Simulation summary

Lu$_{2}$MgHfAs$_{4}$ (space group No. 139), H interstitial defect (H$_{i}$); r²SCAN; interstitial hydrogen binding energy: -1.07 eV; relaxation volume of one H interstitial: 1.7 Å3; change in total magnetization of the cell upon insertion of one H atom: 0.00 Bohr magnetons
Y$_{5}$Ni$_{2}$ (space group No. 15), H interstitial defect (H$_{i}$); r²SCAN; interstitial hydrogen binding energy: 0.95 eV; relaxation volume of one H interstitial: 3.4 Å3; change in total magnetization of the cell upon insertion of one H atom: 0.00 Bohr magnetons
Sr3CaBi12 (space group P4/mmm), interstitial H; r²SCAN+rVV10; interstitial hydrogen binding energy: -0.71 eV; relaxation volume of one H interstitial: 8.8 Å3; change in total magnetization of the cell upon insertion of one H atom: 0.00 Bohr magnetons
Sc$_{6}$Nb$_{12}$C$_{17}$ (space group No. 162), H interstitial defect (H$_{i}$); r²SCAN; interstitial hydrogen binding energy: 1.40 eV; relaxation volume of one H interstitial: -1.4 Å3; change in total magnetization of the cell upon insertion of one H atom: -0.75 Bohr magnetons
NaPb$_{8}$Sn$_{18}$Te$_{27}$ (space group No. 225), H interstitial defect (H$_{i}$); r²SCAN; interstitial hydrogen binding energy: -0.64 eV; relaxation volume of one H interstitial: 52.4 Å3; change in total magnetization of the cell upon insertion of one H atom: 0.00 Bohr magnetons
TlCrTe$_{2}$ (space group No. 166), H interstitial defect (H$_{i}$); r²SCAN+rVV10; interstitial hydrogen binding energy: -0.99 eV; relaxation volume of one H interstitial: 11.0 Å3; change in total magnetization of the cell upon insertion of one H atom: 1 Bohr magnetons
Ru$_{4}$Al$_{3}$Ge (space group No. 47), H interstitial defect (H$_{i}$); r²SCAN; interstitial hydrogen binding energy: -0.35 eV; relaxation volume of one H interstitial: 3.0 Å3; change in total magnetization of the cell upon insertion of one H atom: 0.00 Bohr magnetons
Fe6GaGe (space group Fm-3m), interstitial H; r²SCAN; interstitial hydrogen binding energy: 0.01 eV; relaxation volume of one H interstitial: 1.6 Å3; change in total magnetization of the cell upon insertion of one H atom: 0.43 Bohr magnetons; total moment difference M$_{tot}$(host) − M$_{tot}$(host + one H atom): -0.43 Bohr magnetons